DFT results

Crystal; Space group; Case; Theory; Result
hexagonal Ga₂In₂ZnO₇; P6₃mc; temperature: 300; DFT (r2SCAN); lattice thermal conductivity along [001] at 300 K obtained by solving the BTE with r2SCAN force constants 12.73 W/mK
rhombohedral Sc₂CuPS₂; R3m; -; DFT (r2SCAN); formation enthalpy -1.55 eV/atom